Computed values

- a-Si0.78Mg0.22O0.282N0.999: r²SCAN+rVV10 (remark: a learned potential made the glass; this method failed its lab check; its conductivities tend to be low) Allen–Feldman κ at 600 K 1.61 W/mK
- amorphous 97.4HfO2·2.6Al2O3: r²SCAN+rVV10 (remark: a learned potential made the glass; this method failed its lab check; its conductivities tend to be low) Allen–Feldman κ at 600 K 0.993 W/mK